First-principles data

| Crystal | Space group | System | Theory | Remark | Result |
|---|---|---|---|---|---|
| ordered Ta0.5Nb0.5N | P-62m | - | r2SCAN | - | DOS within ~0.4 eV of EF 0.065 states/eV per atom |
| RuCoIr2Si8 | P2/m | - | PW91 | - | DOS within ~0.4 eV of EF 0.437 states/eV per atom |
| ordered Ta0.5Nb0.5Al2 | P2 | - | LDA | - | DOS within ~0.4 eV of EF 0.750 states/eV per atom |
| FeB-type HfSi | - | - | PBE+SOC | - | DOS within ~0.4 eV of EF 0.264 states/eV per atom |
| Mo6 S8 Sb1 | R-3 | biaxially strained by +1.5% in the (0001) plane | PBEsol | - | DOS within ~0.4 eV of EF 0.418 states/eV per atom; total energy per atom referenced to zero strain 3.636 meV/atom; mean in-plane stress σ∥ (positive = tensile) 2.090 GPa |
| Ta2Nb2ZrMoN6 | P-6 | - | PBEsol | - | DOS within ~0.4 eV of EF 0.137 states/eV per atom |
| Al1 C4 Si1 Ti6 | P-6m2 | at 4 GPa | PBE | - | DOS within ~0.4 eV of EF 0.310 states/eV per atom |
| ordered MoReS2.5Se1.5 | Pm | - | r²SCAN+rVV10 | - | DOS within ~0.4 eV of EF 0.416 states/eV per atom |
| Pt7NiGe4Si4 | Pm | +1.5% biaxial strain in the (001) plane | SCAN | - | DOS within ~0.4 eV of EF 0.268 states/eV per atom |
| Pt1 S1 Se1 | Cm | ordered variant in Cm | PBE+D3(BJ) | - | DOS within ~0.4 eV of EF 0.188 states/eV per atom; energy relative to the P3m1 ordering 2.300 meV/atom |
| SnTe2 | Fd-3m | - | AM05 | - | DOS within ~0.4 eV of EF 0.626 states/eV per atom |
| Mo4 N6 W1 Zr1 | P3m1 | at 8 GPa | PBEsol | - | DOS within ~0.4 eV of EF 0.402 states/eV per atom |
| CuInAl | Amm2 | +1% uniaxial strain along [100] | PBEsol | - | DOS within ~0.4 eV of EF 0.342 states/eV per atom |
| Nb1 Se1 Te1 | P3m1 | - | LDA | - | DOS within ~0.4 eV of EF 0.753 states/eV per atom |
| HfTa3Si4 | Pmma | at 3 GPa | LDA | - | DOS within ~0.4 eV of EF 0.407 states/eV per atom |
| HfV2TiO8 | Pm | at 8 GPa | PBEsol | - | DOS within ~0.4 eV of EF 0.392 states/eV per atom; near-EF spin polarization 92.01 %; largest single-site spin moment (m_max) 1.022 μB |
| cubic MnTi2O4 | - | [110] axis strained uniaxially by +0.5% | BLYP | - | DOS within ~0.4 eV of EF 0.556 states/eV per atom; near-EF spin polarization -39.15 %; largest single-site spin moment (m_max) 4.052 μB |
| Nb2Zr3O10 | R-3m | at 2 GPa | PBEsol | doubtful | DOS within ~0.4 eV of EF 0.496 states/eV per atom |
| AuCu3-type LaSn3 | - | - | WC | - | DOS within ~0.4 eV of EF 0.556 states/eV per atom |
| Al2 C4 Nb3 Ti3 | P-3m1 | biaxially strained by +2% in the (0001) plane | PBEsol | - | DOS within ~0.4 eV of EF 0.322 states/eV per atom; total energy per atom referenced to zero strain 10.74 meV/atom; mean in-plane stress σ∥ (positive = tensile) 6.489 GPa |
| TiRuSi | Pnma | - | PW91 | - | DOS within ~0.4 eV of EF 0.609 states/eV per atom |
| C3 Ta2 V1 | P-3m1 | - | revPBE | - | DOS within ~0.4 eV of EF 0.403 states/eV per atom |
| Ge4 O8 Sn1 W1 | P2/m | - | LAK | - | DOS within ~0.4 eV of EF 0.174 states/eV per atom |
| Ag2 Ge1 Pb1 S4 | Aem2 | - | PBEsol | - | DOS within ~0.4 eV of EF 0.125 states/eV per atom; energy relative to the I-4 ordering 61.18 meV/atom |